{"formula": "HgGe2O5", "sg": "P-1", "xc": "revPBE0", "computed minimum direct band gap [eV]": 3.745}
{"formula": "C₁₅H₁₅N₃O₂", "sg": "P1̄", "case": "under an applied pressure of 3 GPa", "xc": "HSE06+D3(BJ)", "computed minimum direct band gap [eV]": 1.924, "orientationally averaged effective hole mass (harmonic average) [mₑ]": 1.987}
{"formula": "indium antimonate", "sg": "Cmcm", "xc": "PBEsol", "computed minimum direct band gap [eV]": 0.922}
{"formula": "Ag₂ZnSnS₃Te", "sg": "Cm", "case": "+3% [100]/[010] shear strain", "xc": "MN15", "computed minimum direct band gap [eV]": 2.310}